Computed values

compound; symmetry; case; functional; remark; formation energy [eV]
HfTa2NbC4; Cmmm, No. 65; neutral Ta antisite on the Nb site, 32-atom cell, chemical potentials of the pure elements; revPBE; doubtful: it includes the strain energy of another functional's geometry; -0.2
Zr4GaAlC2; P-6m2; neutral Ga vacancy, 32-atom cell, from the pure elements; PBE; -; 2.4